Relaxed structures from a DFT study of perovskite CaTiO3 with 1 La for Ca and 1 Na for Ca in 8 formula units; lowest arrangement found, stress-free

They can include metastable forms, forms that only their symmetry keeps from distorting, and reference structures, such as a clean host or a free molecule. Many lattices were held, and may come from another functional. Learned potentials proposed many of the starting structures, and made any amorphous part.

A crystal, started in the perovskite structure (Ca6LaNaTi8O24), loosely relaxed in PBEsol with the lattice free:
{"group": "Pm", "cell": {"a": 7.63, "b": 7.621, "c": 7.653, "beta": 90.83}, "sites": [["Ca", "1a", 0.0185, 0, 0.4796], ["Ca", "1a", 0.0257, 0, 0.9841], ["Ca", "1a", 0.5259, 0, 0.4834], ["Ca", "1b", 0.4799, 0.5, 0.5166], ["Ca", "1b", 0.4841, 0.5, 0.0283], ["Ca", "1b", 0.9769, 0.5, 0.0148], ["La", "1b", 0.9899, 0.5, 0.5192], ["Na", "1a", 0.5131, 0, 0.983], ["O", "1a", 0.2042, 0, 0.7249], ["O", "1a", 0.2805, 0, 0.2953], ["O", "1a", 0.7059, 0, 0.2206], ["O", "1a", 0.7874, 0, 0.7893], ["O", "1b", 0.2169, 0.5, 0.2121], ["O", "1b", 0.3, 0.5, 0.7725], ["O", "1b", 0.7245, 0.5, 0.6979], ["O", "1b", 0.797, 0.5, 0.2726], ["O", "2c", 0.0021, 0.2104, 0.2084], ["O", "2c", 0.0038, 0.2925, 0.784], ["O", "2c", 0.2157, 0.2819, 0.4984], ["O", "2c", 0.2901, 0.2179, 0.9992], ["O", "2c", 0.5024, 0.2922, 0.2862], ["O", "2c", 0.5037, 0.2138, 0.7016], ["O", "2c", 0.716, 0.2957, 0.9953], ["O", "2c", 0.7939, 0.2129, 0.4944], ["Ti", "2c", 0.2528, 0.2474, 0.2491], ["Ti", "2c", 0.2575, 0.2465, 0.7566], ["Ti", "2c", 0.7462, 0.2471, 0.7578], ["Ti", "2c", 0.7493, 0.245, 0.2494]]}

A crystal, started in the perovskite structure (Ca6LaNaTi8O24), relaxed in PBEsol with the lattice free:
{"group": "Pm", "cell": {"a": 7.63, "b": 7.621, "c": 7.665, "beta": 90.74}, "sites": [["Ca", "1a", 0.4728, 0, 0.5109], ["Ca", "1a", 0.9791, 0, 0.0143], ["Ca", "1a", 0.9863, 0, 0.5129], ["Ca", "1b", 0.019, 0.5, 0.4696], ["Ca", "1b", 0.5175, 0.5, 0.9666], ["Ca", "1b", 0.5263, 0.5, 0.4767], ["La", "1b", 0.0147, 0.5, 0.9862], ["Na", "1a", 0.4914, 0, 0.0066], ["O", "1a", 0.2256, 0, 0.2063], ["O", "1a", 0.2924, 0, 0.7764], ["O", "1a", 0.7216, 0, 0.695], ["O", "1a", 0.7954, 0, 0.2775], ["O", "1b", 0.2, 0.5, 0.7195], ["O", "1b", 0.2755, 0.5, 0.2975], ["O", "1b", 0.7119, 0.5, 0.2151], ["O", "1b", 0.7742, 0.5, 0.789], ["O", "2c", 0.0029, 0.2834, 0.2161], ["O", "2c", 0.2122, 0.2082, 0.5016], ["O", "2c", 0.2849, 0.2982, 0.0017], ["O", "2c", 0.4995, 0.2903, 0.7096], ["O", "2c", 0.5026, 0.22, 0.2993], ["O", "2c", 0.719, 0.2176, 0.9995], ["O", "2c", 0.7934, 0.2909, 0.5002], ["O", "2c", 0.9994, 0.2118, 0.7919], ["Ti", "2c", 0.2514, 0.2456, 0.741], ["Ti", "2c", 0.2575, 0.248, 0.2415], ["Ti", "2c", 0.7446, 0.2456, 0.2396], ["Ti", "2c", 0.7499, 0.2477, 0.7363]]}

A crystal, started in the perovskite structure (Ca6LaNaTi8O24), relaxed in r2SCAN+rVV10 with the lattice free:
{"group": "Pm", "cell": {"a": 7.641, "b": 7.636, "c": 7.662, "beta": 90.62}, "sites": [["Ca", "1a", 0.4746, 0, 0.5101], ["Ca", "1a", 0.9802, 0, 0.0139], ["Ca", "1a", 0.9868, 0, 0.5124], ["Ca", "1b", 0.0177, 0.5, 0.4719], ["Ca", "1b", 0.5168, 0.5, 0.9682], ["Ca", "1b", 0.5247, 0.5, 0.4779], ["La", "1b", 0.0138, 0.5, 0.9874], ["Na", "1a", 0.4914, 0, 0.0072], ["O", "1a", 0.2272, 0, 0.2063], ["O", "1a", 0.2933, 0, 0.777], ["O", "1a", 0.7219, 0, 0.6957], ["O", "1a", 0.7925, 0, 0.2781], ["O", "1b", 0.2022, 0.5, 0.7192], ["O", "1b", 0.2739, 0.5, 0.2956], ["O", "1b", 0.7139, 0.5, 0.2148], ["O", "1b", 0.7743, 0.5, 0.7875], ["O", "2c", 0.0026, 0.2804, 0.2159], ["O", "2c", 0.213, 0.2085, 0.5012], ["O", "2c", 0.2851, 0.2966, 0.0012], ["O", "2c", 0.4997, 0.2895, 0.7091], ["O", "2c", 0.5024, 0.2211, 0.2981], ["O", "2c", 0.7182, 0.2174, 0.9991], ["O", "2c", 0.7926, 0.2898, 0.4999], ["O", "2c", 0.9998, 0.2117, 0.7903], ["Ti", "2c", 0.252, 0.2451, 0.7419], ["Ti", "2c", 0.2575, 0.2474, 0.2423], ["Ti", "2c", 0.7444, 0.2453, 0.2405], ["Ti", "2c", 0.7492, 0.2471, 0.7373]]}

A crystal, started in the perovskite structure (Ca6LaNaTi8O24), relaxed in LDA with the lattice free:
{"group": "Pm", "cell": {"a": 7.567, "b": 7.551, "c": 7.568, "beta": 90.82}, "sites": [["Ca", "1a", 0.0332, 0, 0.4822], ["Ca", "1a", 0.5233, 0, 0.4716], ["Ca", "1a", 0.5302, 0, 0.981], ["Ca", "1b", 0.4823, 0.5, 0.0149], ["Ca", "1b", 0.4876, 0.5, 0.5301], ["Ca", "1b", 0.9836, 0.5, 0.0223], ["La", "1a", 0.0135, 0, 0.9857], ["Na", "1b", 0.9894, 0.5, 0.5091], ["O", "1a", 0.2126, 0, 0.2261], ["O", "1a", 0.2827, 0, 0.8015], ["O", "1a", 0.7019, 0, 0.7242], ["O", "1a", 0.788, 0, 0.2873], ["O", "1b", 0.2223, 0.5, 0.7048], ["O", "1b", 0.3089, 0.5, 0.2801], ["O", "1b", 0.7222, 0.5, 0.2031], ["O", "1b", 0.7982, 0.5, 0.7723], ["O", "2c", 0, 0.2001, 0.7144], ["O", "2c", 0.0026, 0.284, 0.2817], ["O", "2c", 0.2093, 0.2907, 0.0005], ["O", "2c", 0.2928, 0.2087, 0.5008], ["O", "2c", 0.5, 0.2941, 0.7884], ["O", "2c", 0.5018, 0.2078, 0.2057], ["O", "2c", 0.7001, 0.2804, 0.4968], ["O", "2c", 0.7854, 0.2179, 0.9968], ["Ti", "2c", 0.2565, 0.2542, 0.7484], ["Ti", "2c", 0.2606, 0.2533, 0.2518], ["Ti", "2c", 0.7561, 0.2527, 0.7427], ["Ti", "2c", 0.7566, 0.2543, 0.2545]]}
